DFT results

At the GGA-PBE level, Na₃TaS₄ (space group Cmc2₁, no. 36) shows a computed minimum direct band gap of 2.30 eV.
At the r2SCAN meta-GGA level, Sc3HfGeSi7 (space group Pmm2) shows a magnetic moment per atom of 0.0 μB/atom.
According to GGA-PBE, Na₂(OH)I (space group C2/m, no. 12) has an E_f of -1.3 eV/atom.
At the GGA-PBE level, SeS2 (space group C2) (no spin) shows a density of 2.36 g/cm3 and a cohesive energy of 2.86 eV/atom.
According to TASK, cubic SrGeO₃ has a computed offset of the lowest direct gap above the band gap from the TASK meta-GGA of 0.80 eV.
At the r2SCAN meta-GGA level, Mn₅Ga₃ (space group P4/mmm, no. 123) shows a density of 6.93 g/cm3, a cohesive energy of 3.26 eV/atom and a density of states at the Fermi energy of 0.40 per eV per atom.
At the r²SCAN+rVV10 level, V2O5 (space group C2/m) shows a bulk elastic modulus of 59 GPa. Measurements on V2O5 (Pmmn) find a bulk modulus of 50 GPa.
According to PBE+D3, AgSe₂O₅ (space group C2/c, no. 15) has an E_f of -0.6 eV/atom.
According to r²SCAN+rVV10, K₂TcI₆ (space group I4/m, no. 87) has a bulk elastic modulus of 16 GPa.
According to r2SCAN meta-GGA, Ti4TaMn2Si (space group I4/mcm) has a density of 6.71 g/cm3, a decomposition energy ΔE_d (compound minus competing phases) of 101 meV atom⁻¹, a cohesive energy of 4.96 eV/atom and a density of states at the Fermi energy of 0.86 per eV per atom.
According to r2SCAN meta-GGA, ZrFe6Ga6 (space group Immm) has a largest site-resolved magnetic moment of 2.56 μ_B, a saturation magnetization of 0.90 T, an absolute DOS spin polarization at E_F of 42 % and an energy of the lowest non-ferromagnetic order relative to the ferromagnetic state of 25 meV per magnetic atom.
At the r2SCAN meta-GGA level, ordered Ba₀.₅Ca₀.₅MnO₃ (space group P31c, no. 159) shows an E_f of -2.6 eV/atom.